Simulation summary

Ca-Zr co-doped wurtzite AlN with 16.7% Ca and 16.7% Zr on the cation sites, (0001) film under -3% biaxial strain, one quasirandom Al$_{32}$Ca$_{8}$Zr$_{8}$N$_{48}$ supercell, lowest of the unconstrained polarization-reversal paths found, 48 f.u. reversed
functional: r2SCAN+rVV10
V/N$_{cation}$ at the transition state: 24.08 Å3
(c/a)_TS: 1.687
computed energy band gap (at the transition state): 2.42 eV

gaseous c-Si5H10, name: cyclopentasilane
functional: G0W0@ωB97X-D3(BJ)//ωB97X-D3(BJ)
binding energy of occupied level 7 counted down from the HOMO, degenerate levels counted once: 13.2 eV
binding energy of occupied level 8 counted down from the HOMO, degenerate levels counted once: 15.9 eV
binding energy of occupied level 9 counted down from the HOMO, degenerate levels counted once: 17.7 eV
binding energy of occupied level 10 counted down from the HOMO, degenerate levels counted once: 19.2 eV

a-InZnO (In:Zn = 5:1), O atom (bonded to 2 In and 2 Zn; 3.68 Å from the defect) at interstitial H (charge +1; as a hydroxyl; nearest metals Zn at 2.5 Å, Zn at 2.5 Å, In at 2.7 Å, In at 2.7 Å and In at 2.8 Å)
functional: r2SCAN
remark: not checked against measurements; a learned potential made the glass; without the cell's charged background, about 0.2 eV higher per unit of positive charge; with the core hole its sign may differ
O 1s XPS binding energy shift (initial-state approximation) referenced to the mean of all O sites in the defect-free film: -0.31 eV
initial-state oxygen 1s core-electron binding energy minus that of the same atom without the defect: -0.01 eV

rhombohedral perovskite lanthanum aluminate, migration of the Si interstitial, path: the lowest for long-range travel, charge +4
functional: PBEsol
remark: rough, as the host's stress is far from linear; depends on the cell's size; a rival form or path lies close; not checked against measurements
lowest eigenvalue of the saddle-point elastic dipole tensor relative to the orientation-averaged ground state (positive for lattice expansion): -8.6 eV
ΔP$_{2}$ (ΔP$_{1}$ ≤ ΔP$_{2}$ ≤ ΔP$_{3}$), principal values of the saddle-point elastic dipole minus the orientation-averaged ground-state dipole, positive = expansive: 4.9 eV
largest eigenvalue of ΔP$_{ij}$ = P$_{ij}$(saddle) − ⟨P$_{ij}$(ground state)⟩ averaged over orientations (positive for lattice expansion): 25.6 eV

inward diffusion of O at the Pd(111) surface, the most weakly bound atom of an adsorbed layer of 10.1 O atoms/nm² (6 per cell), with the others left on the surface, from its most stable site up to 2.15 Å deep to that 2.15 to 4.3 Å deep
functional: BEEF-vdW on rescaled rev-vdW-DF2 geometries
remark: not checked against measurements; a host atom moved far off its site; metastable, as a structure with a displaced host atom lies lower; the saddle leads to a state with another adatom moved; not the effective barrier, as the route passes a lower minimum that would trap the atom
transition-state energy relative to the initial state, excluding zero-point energy: 1.17 eV

(101)-oriented alpha-cristobalite SiO$_{2}$ with a silanol number of 4.9 OH/nm2 (all single silanols), reaction O-Zr(NEtMe)3* + H2 → O-ZrH(NEtMe)2* + HNEtMe (co-reactant's ligand exchange; following O-H* + Zr(NEtMe)4 → O-Zr(NEtMe)3* + HNEtMe; the grafted Zr is bonded to one O and one OH of the surface), lateral cell size 1.63 nm²
functional: HSE06-D3(BJ)//r2SCAN+rVV10
computed E$_{LUMO}$ − E$_{HOMO}$ of the thin slab before the step (surface states counted): 4.36 eV
E$_{HOMO}$ − E$_{vac}$ of the slab before the reaction step: -5.38 eV
lowest unoccupied orbital energy of the unreacted slab on the vacuum scale: -1.03 eV
computed gap between the highest occupied and lowest unoccupied levels of the thin slab at the transition state (surface states included): 4.49 eV
computed HOMO–LUMO gap of the thin slab after reaction (including surface states, any gaseous by-product removed): 4.78 eV
E$_{HOMO}$ − E$_{vac}$ of the slab after the reaction step with any gaseous product removed: -5.81 eV

F diffusion along the Σ9 (114)[1-10] symmetric tilt grain boundary in bcc W
functional: r2SCAN
remark: this method missed its lab check
[1-10] diffusion activation energy, migration plus any defect formation: 0.92 eV
[22-1] diffusion activation energy, migration plus any defect formation: 3.88 eV
activation energy in the easiest direction minus the bulk value: -0.03 eV
Q$_{gb}$,min − Q$_{bulk}$ + E$_{seg}$: -3.51 eV

reaction CoCp(CO)2* → Co(CO)2* + (Cp)* on Si-terminated CoSi2(111) precovered with 2.7 N(CH3)2 per nm², lateral cell area: 1.49 nm²
functional: harmonic transition-state theory on optB88-vdW//rev-vdW-DF2
remark: the same calculation in rev-vdW-DF2 missed its lab check on clean surfaces' barriers; a lower path may have been missed; the saddle is mainly another motion than the bond's breaking; may be too fast, as any rise to the separated fragments isn't counted; DFT didn't follow the whole path
log10(k$_{1}$/s⁻¹), forward step, T = 200 °C: 3.8
log10(k$_{1}$/s⁻¹), forward step, T = 300 °C: 5.6
log10(k$_{1}$/s⁻¹), forward step, T = 400 °C: 6.9
log10 of the reactive sticking probability at 300 °C, assuming no blocking by the layer: -1.5

V diffusion in bulk hcp Ru
functional: r2SCAN
remark: this method missed its lab check
energy of V in the substitutional position above its ground-state configuration there: 0.00 eV
substitutional vanadium–ruthenium vacancy pair energy relative to the most stable vanadium state there: 2.81 eV

β-Si$_{3}$N$_{4}$(0001) with NH$_{2}$ and NH coverages of 6.0 and 6.0 nm⁻², band of the antisymmetric N-H stretch of weakly hydrogen-bonded NH2 bonded to Si (2 modes per cell) at the reacting site after the step N-H* + Mo(NtBu)2(NMe2)2 → N-Mo(NtBu)2(NMe2)* + HNMe2, A$_{cell}$ = 1.5 nm²
functional: r2SCAN+rVV10
remark: such values missed their lab check in r2SCAN+rVV10; the product may have lower forms
min. harmonic freq. in the band: 3588 cm⁻¹
harmonic wavenumber of the highest mode in the band: 3606 cm⁻¹

ordered Hf$_{0.5}$Zr$_{0.5}$O$_{2}$ in Pc, No. 7, N–Y complex (N$_{O}$–Y$_{Zr}$), polar orthorhombic phase, Hf and Zr in alternate (001) planes, charge +1, spin 1/2, on the O site with 2 Hf and 1 Zr at a mean 2.11 Å, about C1 symmetry, nucleus: O with 1 N at 1.36 Å, 1 Hf at 2.10 Å and 1 Zr at 2.26 Å, 1.36 Å from the atom with the most spin
functional: HSE06
¹⁷O isotropic hyperfine coupling constant: -22.6 MHz
anisotropic ¹⁷O hyperfine coupling constant b (A∥ = a + 2b): -40.1 MHz
¹⁷O quadrupolar coupling constant C$_{Q}$: -10.6 MHz
EFG asymmetry parameter η: 0.46
N↑ − N↓ in the atom's Voronoi cell: 0.223 electrons
s contribution to the site's PAW-sphere spin magnetisation: 0.004 electrons

thermal ALD of ZrSi$_{2}$ on Si-terminated ZrSi$_{2}$(021) (axes c < a < b) from ZrBr$_{4}$, then Si$_{2}$Cl$_{6}$, then H$_{2}$, doses: 10 Pa for 2 s then 100 Pa for 10 s then 100 Pa for 10 s, with 5 s purges
functional: a mean-field microkinetic model on optB88-vdW//rev-vdW-DF2 (worse than guessing on published processes)
remark: this model missed its lab check; some by-products' volatility is assumed; no growth of ZrSi2; that may be false, as this functional puts deposition too far uphill
net Si growth per cycle at 100 °C: 0.0070 atoms/nm²
net Zr growth per cycle at 100 °C: 0.00 atoms/nm²
net Si growth per cycle at 200 °C: 0.0097 atoms/nm²
net Zr growth per cycle at 200 °C: 0.00 atoms/nm²
net Si growth per cycle at 400 °C: 0.019 atoms/nm²
net Zr growth per cycle at 400 °C: 0.0096 atoms/nm²